DFT results

Task: estimate the r2SCAN result for Mn₃Ir₄Al in Pmmm, #47.
Answer: largest local spin moment inside an integration sphere 3.79 μ_B

Q: What does r2SCAN+rVV10 give for CeSc₂I₆ in C2/m, #12?
A: The largest local spin moment inside an integration sphere is 1.50 μ_B.

Q: What does r2SCAN give for Na₃AcPu₂S₆ in C2/m, #12?
A: The largest local spin moment inside an integration sphere is 4.75 μ_B.

Q: What does r2SCAN+U give for CuSnF₆ in C2/c, #15?
A: The largest local spin moment inside an integration sphere is 0.84 μ_B.

Q: What does r2SCAN give for Li₃NpGe₂Se₆ in C2/m, #12?
A: The largest local spin moment inside an integration sphere is 3.03 μ_B.

Task: estimate the r2SCAN+U+rVV10 result for V₂I₃Br in C2/m, #12.
Answer: largest local spin moment inside an integration sphere 2.62 μ_B

Q: What does r2SCAN+U give for BaFeF4 in Cmc21?
A: The largest local spin moment inside an integration sphere is 3.42 μ_B and the relative energy of the lowest-lying non-altermagnetic spin structure (lowest altermagnet taken as zero) is -12 meV per magnetic atom.
Experiment gives it an ordered moment of 4.1 μB (for Fe, 4.2 K).

Q: What does r2SCAN+U+rVV10 give for cesium manganese chloride (CsMnCl₃) in R3̄m, #166?
A: The largest local spin moment inside an integration sphere is 4.47 μ_B.

Q: What does r2SCAN+rVV10 give for LiCe₂Br₈ in C2/m, #12?
A: The largest local spin moment inside an integration sphere is 0.56 μ_B.

Task: estimate the r2SCAN result for CrZn₂Al in P4/mmm, #123.
Answer: largest local spin moment inside an integration sphere 3.04 μ_B

Task: estimate the r2SCAN result for MnFe₂ in I4/mmm, #139.
Answer: largest local spin moment inside an integration sphere 3.25 μ_B

Task: estimate the r2SCAN+rVV10 result for Tl4Y3PaTe8 in R-3m.
Answer: largest local spin moment inside an integration sphere 1.47 μ_B

Task: estimate the r2SCAN result for Mg2CoRuGe2 in Ibam.
Answer: largest local spin moment inside an integration sphere 0.53 μ_B

Task: estimate the r2SCAN+rVV10 result for Sr₂NiRh in R3m, #160.
Answer: largest local spin moment inside an integration sphere 0.20 μ_B

Q: What does r2SCAN give for FeAsSe in Pmn2₁, #31?
A: The largest local spin moment inside an integration sphere is 1.16 μ_B, the average spin splitting in the highest 1 eV of occupied states is 0.074 eV, the mean spin-splitting energy over the first 1 eV of the unoccupied bands is 0.078 eV, the maximum spin polarisation of the current is 8 % and the relative energy of the lowest-lying non-altermagnetic spin structure (lowest altermagnet taken as zero) is 4.9 meV per magnetic atom.

Q: What does r2SCAN+U give for Mn₂CrO₄ in C2/c, #15?
A: The largest local spin moment inside an integration sphere is 4.00 μ_B, the average spin splitting in the highest 1 eV of occupied states is 0.047 eV, the mean spin-splitting energy over the first 1 eV of the unoccupied bands is 0.053 eV and the relative energy of the lowest-lying non-altermagnetic spin structure (lowest altermagnet taken as zero) is 3.9 meV per magnetic atom.